At the ωB97M-V/SMD//B3LYP-D4 with no outer waters level, [Ge(OH)5]⁻ in aqueous solution (trigonal-bipyramidal geometry, singlet state) shows a lowest Wiberg bond order from Ge to hydroxide of 0.57 and a highest Wiberg bond order from Ge to hydroxide of 0.68.